{"formula": "BaCuRuAs2", "sg": "I-4m2", "case": "(100) surface, 6.2 Å film", "xc": "r2SCAN+rVV10", "density of states within about 0.2 eV of the Fermi level [states/eV per atom]": 0.386}
{"formula": "TiGeSi", "sg": "Fdd2, No. 43", "case": "(010) surface, 10.7 Å thin film", "xc": "GGA-PBEsol", "density of states within about 0.2 eV of the Fermi level [states/eV per atom]": 0.643}
{"formula": "hcp germanium", "sg": "P63/mmc, No. 194", "case": "(0001) surface, 10.0 Å thin film", "xc": "PW91", "density of states within about 0.2 eV of the Fermi level [states/eV per atom]": 0.471}
{"formula": "nickel", "case": "(111) thin film, slab thickness of about 12 Å", "xc": "GGA-PBEsol", "density of states within about 0.2 eV of the Fermi level [states/eV per atom]": 1.818, "spin polarisation near the Fermi level [%]": -81.24, "largest spin moment on one atom [μB]": 0.740}
{"formula": "AuCdSn8", "sg": "C222, No. 21", "case": "(010) surface, 5.9 Å thin film", "xc": "GGA-PBEsol", "remark": "doubtful", "density of states within about 0.2 eV of the Fermi level [states/eV per atom]": 0.683}
{"formula": "fcc palladium", "case": "(001) surface, 17.7 Å thin film", "xc": "GGA-PBE", "density of states within about 0.2 eV of the Fermi level [states/eV per atom]": 2.257}
{"formula": "Ru2PtNi", "sg": "Cm, No. 8", "case": "(010) surface, 6.6 Å thin film", "xc": "GGA-PBEsol", "density of states within about 0.2 eV of the Fermi level [states/eV per atom]": 1.676}
{"formula": "ordered Mg0.8Cd0.2Ag", "sg": "P4/mmm, No. 123", "case": "(110) surface, 9.5 Å thin film", "xc": "r2SCAN+rVV10", "remark": "doubtful", "density of states within about 0.2 eV of the Fermi level [states/eV per atom]": 0.349}
{"formula": "TiTaAl4", "sg": "Amm2, No. 38", "case": "(010) surface, 7.8 Å thin film", "xc": "GGA-PBEsol", "density of states within about 0.2 eV of the Fermi level [states/eV per atom]": 0.509}
{"formula": "LiAg", "sg": "I41/amd, No. 141", "xc": "PBEsol+D3", "density of states within about 0.2 eV of the Fermi level [states/eV per atom]": 0.333, "mean Fermi velocity [10⁵ m/s]": 8.510}
{"formula": "PdNi2", "sg": "C2/c", "case": "(001) surface, 6.3 Å film", "xc": "vdW-DF", "density of states within about 0.2 eV of the Fermi level [states/eV per atom]": 1.781, "spin polarisation near the Fermi level [%]": -83.88, "largest spin moment on one atom [μB]": 0.793}
{"formula": "Nb4CrN5", "sg": "I4/mmm, No. 139", "xc": "GGA-PBEsol", "remark": "not the ground state; doubtful", "density of states within about 0.2 eV of the Fermi level [states/eV per atom]": 0.451}